crystal	case	functional	remark	angle of the motion from the c axis (for the defect's F) [degrees]
α-GaN	Ca_Ga–Fᵢ pair, charge -2, Cs symmetry, local vibrational mode: the 6th highest of 8 found about its light atoms, in a phonon gap	r2SCAN	further local modes may be missing	56